{"formula": "PdSeO₄", "sg": "#15", "xc": "HSE06", "theoretical band gap [eV]": 3.33}
{"formula": "CsRbCdCa₂O₄", "sg": "#8", "xc": "AM05", "theoretical lowest direct band-gap energy E_dir [eV]": 1.730}
{"formula": "Cd4HgS4Te", "sg": "Imm2", "case": "+1% biaxial strain in the (001) plane", "xc": "HSE06", "remark": "without LO-TO splitting", "highest-frequency Γ mode without LO–TO splitting [cm⁻¹]": 271}
{"formula": "Mg3VO4", "sg": "P2/c", "xc": "PBEsol", "E_f [eV atom⁻¹]": -2.48}
{"formula": "VNbC₂", "sg": "#141", "xc": "r2SCAN+rVV10", "remark": "doubtful: it includes the strain energy of another functional's geometry", "E_f [eV atom⁻¹]": -0.59}
{"formula": "hexagonal BaBr₂", "case": "uniaxial strain ε = +3% along [11̄00]", "xc": "PBE0", "theoretical band gap [eV]": 5.60}
{"formula": "LaNi2Si", "sg": "R-3m", "xc": "rVV10", "E_f [eV atom⁻¹]": -0.62}
{"formula": "Li6InSn", "sg": "P-6m2", "xc": "r2SCAN", "DOS within ~0.2 eV of EF [states/eV per atom]": 0.387}
{"formula": "NaHClBr", "sg": "#8", "case": "+1.5% (100) biaxial strain", "xc": "PBEsol", "remark": "doubtful: two programs disagree under PBEsol; without LO-TO splitting", "highest-frequency Γ mode without LO–TO splitting [cm⁻¹]": 1201}
{"formula": "MgLuPdAg", "sg": "F-43m", "xc": "PBEsol", "DOS within ~0.2 eV of EF [states/eV per atom]": 0.589, "average Fermi velocity [10⁵ m/s]": 6.766, "Voigt–Reuss–Hill shear modulus [GPa]": 27.06, "polycrystalline Young's modulus (Hill) [GPa]": 73.94, "polarization-averaged intraband plasma energy [eV]": 6.634, "⟨ρλ⟩ (orientational average) [10⁻¹⁶ Ω m²]": 8.527}
{"formula": "Ca3PdAg2", "sg": "P4/mmm", "xc": "PBEsol", "volume per atom [Å^3/atom]": 23.0}
{"formula": "SrO", "sg": "#194", "case": "relaxed from P63/mmc", "xc": "LDA", "theoretical band gap [eV]": 2.60, "observed": "SrO (Fm-3m): band gap = 5.8 eV"}
{"formula": "TaCr₂", "sg": "#227", "case": "uniaxial strain ε = +2% along [111]", "xc": "HSE06", "remark": "without LO-TO splitting", "highest-frequency Γ mode without LO–TO splitting [cm⁻¹]": 412}
{"formula": "Sn₃SSeTe", "sg": "#8", "xc": "PBEsol", "volume per atom [Å^3/atom]": 26.8}
{"formula": "Ag₄Cu₂Ga", "sg": "#139", "xc": "HSE06", "DOS within ~0.2 eV of EF [states/eV per atom]": 0.222}
{"formula": "HgZn₄Se₃Te₂", "sg": "#160", "xc": "PET-MAD-S 1.6 (machine-learned potential)", "remark": "without LO-TO splitting", "highest-frequency Γ mode without LO–TO splitting [cm⁻¹]": 231}
{"formula": "Sr₄Sc₄In₃Ga", "sg": "#107", "case": "uniaxial strain ε = +2% along [110]", "xc": "PBEsol", "min. optical phonon freq. at Γ (imag. as negative) [cm⁻¹]": 56.02}
{"formula": "ScTlGeF₆", "sg": "#149", "xc": "r2SCAN", "direction-averaged hole mass mh (harmonic mean) [m0]": 2.639}
{"formula": "ZrPdGa", "sg": "#8", "xc": "HSE06", "volume per atom [Å^3/atom]": 17.1}
{"formula": "Sn3GeO8", "sg": "P-4m2", "case": "+2% biaxial strain in the (110) plane", "xc": "r2SCAN+D3(BJ)-ATM", "min. optical phonon freq. at Γ (imag. as negative) [cm⁻¹]": 56.81, "one-third of the trace of the high-frequency dielectric tensor": 3.856, "zero-frequency electronic refractive index (directional average)": 1.964}
{"formula": "W2Cu", "sg": "Fmmm", "xc": "PBEsol", "E_f [eV atom⁻¹]": 0.27}
{"formula": "In₃AlNSb₃", "sg": "#38", "xc": "HISS", "volume per atom [Å^3/atom]": 27.4}
{"formula": "WNb₂C₃", "sg": "#38", "case": "at the lattice parameters of WMo₂C₃", "xc": "PBEsol", "DOS within ~0.2 eV of EF [states/eV per atom]": 0.570, "polarization-averaged intraband plasma energy [eV]": 4.807, "⟨ρλ⟩ (orientational average) [10⁻¹⁶ Ω m²]": 9.241}
{"formula": "K₂HgSiS₄", "sg": "#121", "xc": "r2SCAN", "min. optical phonon freq. at Γ (imag. as negative) [cm⁻¹]": 34.79}